First-principles data

| Formula | Space group | Functional | ρ [g/cm³] | Mean nearest-neighbour (NN) spacing [Å] | a-axis length [Å] | Mean distance between the selenium site and the 4 closest atoms [Å] | expt. |
|---|---|---|---|---|---|---|---|
| spinel Co₃Se₄ | Fd-3m | DFT-PBE | 6.863 | 2.296 | 9.843 | 2.357 | density = 6.17 g/cm³ (bornhardtite) |